First-principles data

otherwise hydrogen-terminated Si(111) surface, reaction SiHCl3(g) → SiCl3* + H* (dissociative adsorption) at two neighbouring top atoms (bare Si and bare Si), A = 1.15 nm² per surface cell by HSE06-D3(BJ)//r²SCAN+rVV10 (remark: r2SCAN+rVV10 missed its lab check on barriers) -> surface reaction barrier from the adsorbed reactant, E_act 0.18 eV, saddle-point energy relative to the separated reactants -0.34 eV, ΔE‡_rev 2.49 eV, overall energy barrier (largest rise from any state to a later one) 0.18 eV
Co/Si-terminated CoSi(100) with adsorbed PH2 by rev-vdW-DF2 -> smallest bond length between P of the adsorbate and Co of the surface 2.15 angstrom, smallest bond length between P of the adsorbate and Si of the surface 2.27 angstrom, intramolecular P–H bond length of the adsorbed species 1.42 angstrom
molybdenum (321) surface with adsorbed HCOO, in-plane cell area 1.11 nm² by RPBE//rev-vdW-DF2 -> mean formation energy per adsorbate at 0.9 per nm², referenced to H2O(g), CH4(g) and H2(g) 0.28 eV, mean formation energy per adsorbate at 2.7 per nm², referenced to H2O(g), CH4(g) and H2(g) 0.37 eV, mean formation energy per adsorbate at 3.6 per nm², referenced to H2O(g), CH4(g) and H2(g) 0.67 eV, mean formation energy per adsorbate at 5.4 per nm², referenced to H2O(g), CH4(g) and H2(g) 0.68 eV, mean formation energy per adsorbate at 8.1 per nm², referenced to H2O(g), CH4(g) and H2(g) 1.26 eV, mean formation energy per adsorbate at 9.0 per nm², referenced to H2O(g), CH4(g) and H2(g) 1.50 eV
hydroxylated monoclinic ZrO2(-111) with 4.5 bridging OH nm⁻², tetrakis(dimethylamido)hafnium adsorbed on a full inhibitor layer of aniline (bound by aniline + OH* → C6H6N* + H2O; 2.3 per nm²), less one molecule per cell,, A = 1.33 nm² per cell by r²SCAN+rVV10 (remark: not checked against measurements) -> energy of molecular adsorption, with negative values meaning bound -1.16 eV
loss of one I atom from adsorbed AlFI2 to the surface, forming AlFI* and I*, on Al-terminated Al3Ta(110) by r²SCAN+rVV10//rev-vdW-DF2 (remark: the same calculation in rev-vdW-DF2 missed its lab check) -> energy barrier for the surface reaction from the adsorbed initial state 0.56 eV, energy of the activated complex relative to the reactant in the gas phase -2.29 eV
amorphous indium gallium zinc oxide with an atomic ratio of In:Ga:Zn = 4:1:1, In atom (with a share of the trapped electrons; neighbours O at 2.17, 2.24, 2.39 and 2.42 Å; nearest metal In at 3.04 Å; 3.83 Å from the defect) at interstitial H (charge -1; as a hydroxyl; nearest metals Ga at 2.4 Å, In at 2.6 Å, In at 2.7 Å, In at 2.8 Å and In at 3.2 Å) by HSE06 on r²SCAN geometries (remark: such values missed their lab check, which had only other elements; a learned potential made the glass; metals trap two of the electrons, and in HSE06 such forms are almost never as stable as charge +1; includes a lasting rearrangement of the glass; the sign means little, as η is near 1) -> nuclear quadrupole interaction constant C_Q(¹¹⁵In) 236 MHz, EFG asymmetry parameter η 0.92
pristine Ru(0001), C atom (bonded to 2 H, C and Ga, and to Ru of the surface; one of 3 alike) of intact adsorbed GaEt3, θ = 0.99 nm⁻² by RPBE ΔSCF on r²SCAN+rVV10 geometries (remark: its lab check passed, but had no case like this; at best metastable, as a reacted form is lower) -> BE(C 1s) relative to the Fermi edge with single-line experimental calibration 283.55 eV
WSi2 [I4/mmm], C11b structure, in biaxial tension in (001), equal strains in the plane, free along its normal by DFT (r2SCAN) (remark: past the first instability in r2SCAN) -> lowest phonon frequency at 14% biaxial strain (small-supercell wavevectors, translational modes excluded, negative if imaginary) -2.37 THz